Calculated properties

cubic Y2O3 [Ia-3], N on O's site next to Si on Y's site, charge +3, C1 symmetry, local vibrational mode: the 5th highest of 5, shared by the defect's Si and N; r2SCAN; KE(defect N)/KE(mode) 0.64; KE(defect Si)/KE(mode) 0.16; normalized kinetic energy distribution (KED) weight in the mode for a neighboring O atom 1.64 Å away from the defect's Si 0.08; normalized kinetic energy distribution (KED) weight in the mode for a neighboring O atom 1.65 Å away from the defect's Si 0.07; normalized kinetic energy distribution (KED) weight in the mode for a neighboring O atom 1.40 Å away from the defect's N 0.03; vibration angle of the defect's N atom from a ⟨111⟩ direction 2 °
reaction Br2 + Ge(OH)2(GeH3)2 → GeH3Br + GeBr(OH)2(GeH3) in aqueous solution, undissociated solutes at 1 mol L⁻¹ in pure water, no explicit solvent molecules; LC-ωPBE-D3(BJ)/SMD//B3LYP-D4 (remark: checked against only a few measurements); ΔrG(25 °C) -252.6 kJ mol⁻¹
HCOOH(ad) → CHOH(ad) + O(ad) on EtCp/Rh(111) (EtCp precoverage 1.9 × 10¹⁴ cm⁻²), supercell area of 1.57 nm²; r2SCAN+rVV10//rev-vdW-DF2 (remark: the same calculation in rev-vdW-DF2 missed its lab check on clean surfaces' barriers; any barrier to entering the layer is left out; the slab's lower magnetic state isn't used); apparent activation energy relative to the gas-phase reactant 0.10 eV
amorphous In-Ga-Zn oxide (In:Ga:Zn = 5:1:3), Zn atom (bonded to 4 O; 3.53 Å from the defect) at an O vacancy holding one H (charge -1; as H on metal; the missing O was bonded to 2 In and 2 Zn; nearest metals In at 1.6 Å, In at 2.0 Å, Zn at 2.1 Å, Zn at 3.2 Å and Zn at 3.5 Å); LAK on r2SCAN geometries (remark: such values missed their lab check; a learned potential made the glass; metals trap two of the electrons, and in HSE06 such forms are almost never as stable as charge +1); zinc-67 quadrupolar coupling C_Q 28.8 MHz
As-doped γ-InSe (space group R3m), 6.25% As on the Se sublattice, 1.1×10²¹ cm⁻³, 3D bulk layered phase, charge-neutral ordered dopants, site bonded to 3 In, lower half of its layer along z, undoped r2SCAN+rVV10 cell, 3m dopant site, no spin-orbit; LAK on r2SCAN+rVV10 geometries (remark: the same calculation in HSE06 missed its lab check; another form is close in energy, and other methods may prefer it); optical mass for E ∥ c in the rigid-band model of the undoped crystal at matched hole density 0.335 mₑ; m*_opt ⊥ c (rigid-band model of the undoped host at the same hole density) 1.39 mₑ
BP (F-43m) with O on 6.25% of the P sites (2.7×10²¹ cm⁻³), periodic array of neutral dopants, at the undoped r2SCAN lattice, site symmetry 3m, no spin-orbit coupling; TASK on r2SCAN geometries (remark: not checked against measurements; one dopant per cell can't show mixed charge states); number of mobile carriers per dopant in the bands of the host 0.00
α-cristobalite SiO2(101) with 4.9 single silanols per nm², reaction O-AlMeCl* + H2 → O-AlHCl* + CH4 (co-reactant's ligand exchange; following O-H* + AlMe2Cl → O-AlMeCl* + CH4; the grafted Al is bonded to one O and one OH of the surface), 1.63 nm² cell; r2SCAN+rVV10 (remark: this method missed its lab check on barriers); transition-state energy above the adsorbed reactants 1.81 eV; E(TS) − E(separated reactants) 1.74 eV; transition-state energy relative to the adsorbed products 2.07 eV; overall ΔE‡ including the desorption step (greatest rise from any state to any that follows it) 1.81 eV
the reaction NH3* + F* → NH2* + HF* on Si-terminated HfSi(210) (axes b < c < a); optB88-vdW//rev-vdW-DF2 (remark: the same calculation in rev-vdW-DF2 missed its lab check); activation barrier with respect to the separately adsorbed reactants 1.92 eV
reaction 1/3 [CuCl]3(g) + 1/4 Si2H6(g) → Cu(s) + 1/2 SiCl2(g) + 3/4 H2(g); RPBE//rev-vdW-DF2 (remark: this method missed its lab check, putting depositions too far uphill); reaction energy without zero-point or thermal corrections -0.08 eV; ΔG_rxn (200 °C, each gas at 1 bar) -0.47 eV; ΔG_rxn (300 °C, each gas at 1 bar) -0.54 eV; ΔG_rxn (400 °C, each gas at 1 bar) -0.61 eV
a-In-Zn-O (cation ratio In:Zn = 5:1), O atom (of a hydroxyl; neighbours In at 2.14 Å (which has 5 O), In at 2.15 Å (6 O); H at 1.000 Å; 1.0 Å from the defect) at interstitial H (charge -1; as a hydroxyl; nearest metals In at 2.6 Å, In at 2.7 Å, In at 2.7 Å, In at 3.0 Å and In at 3.1 Å); LAK ΔSCF on r2SCAN geometries (remark: a learned potential made the glass; it may ionize in a larger cell; metals trap two of the electrons, and in HSE06 such forms are almost never as stable as charge +1; includes a lasting rearrangement of the glass; without the cell's charged background, about 0.2 eV higher per unit of positive charge); core-electron binding energy shift ΔCEBE of O 1s from the O mean in the defect-free film 0.36 eV
substitutional Al on an In site with added F near the amorphous HfO2/amorphous In2O3 interface, 3.0 Å from interface 1 on the amorphous In2O3 side; HISS (remark: one site in one model; includes a wider rearrangement of the stack; involves a charge at which the stack's own anions bond to each other; the same calculation in HSE06 missed its lab check); thermodynamic transition level ε(+1/-1) relative to the valence band maximum of amorphous In2O3 1.90 eV
TaB2 [P6/mmm], vacancy-mediated Hf diffusion, substitutional on the Ta site, paired with V_Ta; r2SCAN (remark: not checked against measurements; the ideal crystal is unstable in this method; activation energies built on it missed their lab check); Em in the (001) plane 6.47 eV; upper bound on the 3D migration barrier 9.20 eV; energy of the highest solute–vacancy exchange transition state above the lowest-energy solute–vacancy pair 6.47 eV
sapphire (Al2O3), pair made of Hf incorporated on the Al sublattice and Si incorporated on the Al sublattice (Hf_Al–Si_Al), charge +1, spin 1/2, about C3 symmetry, nucleus: O with 2 Al at 1.80 to 1.81 Å and 1 Hf at 2.04 Å, 2.39 Å from the atom with the most spin, mean of 3 alike; DD-PBE0 on HSE06 geometries (remark: this charge is never the stable one); isotropic hyperfine parameter a for ¹⁷O -66.7 MHz; anisotropic ¹⁷O hyperfine coupling constant b (A∥ = a + 2b) -17.1 MHz; ¹⁷O quadrupole coupling constant -2.67 MHz; spin density integrated over the atom's Voronoi cell 0.111 electrons
(001)-oriented polar orthorhombic ZrO2 film (space group Pca2_1) between two short-circuited CoAl(110) electrodes, 8 cation planes thick, CsCl-type CoAl strained to fit the film, abrupt single-domain model, polarization counted from cubic fluorite, polarized from bottom to top, with one O moved from the film's outermost layer into the electrode at the top interface, one per 80 Å², neutral cell; LDA on r2SCAN+rVV10 geometries (remark: the same calculation in r2SCAN+rVV10 missed its lab check; the electrode is strained by up to 6.5%); reaction energy for oxygen transfer from the film into the electrode 2.20 eV
bare Mo(110) substrate, ordered monolayer of the sulfonic acid C10H5F17O3S (R-SO3H → RSO3* + ½ H2, R = 1H,1H,2H,2H-perfluorodecyl), surface density 2.38 molecules per nm², 1 in each cell; optB88-vdW on rev-vdW-DF2 geometries (remark: this kind of calculation missed its lab check; such changes were mostly too negative; noisy by about 0.05 eV); ΔΦ -1.36 eV
Mg-doped GaSb (F-43m, 2.7×10²⁰ cm⁻³, 1.56% of Ga sites substituted), ordered neutral dopants, r2SCAN+rVV10 lattice parameters of the pristine host, spin-orbit coupling neglected; LAK on r2SCAN geometries (remark: not checked against measurements); zone-folding-corrected Fermi velocity ratio vF(doped)/vF(undoped band) 0.97; spectral weight retained by the unfolded band at EF 96 %; proportion of the band's wavefunction weight on Mg sites at E = EF 0.3 %; projected weight of the undoped band on the atom to be replaced, at the Fermi surface 0.4 %